DFT (r2SCAN) gives Be2C in Fm-3m a net spin moment of 0.00 μB per atom. DFT (r2SCAN) predicts that Th2ZrO6 in P-3m1 has a net spin moment of 0.00 μB per atom. DFT (r2SCAN) gives BiRbO3 in Fd-3m a net spin moment of 0.00 μB per atom. r²SCANh predicts that Al2Bi2Sr3O3 in P-62c has a net spin moment of 0.00 μB per atom.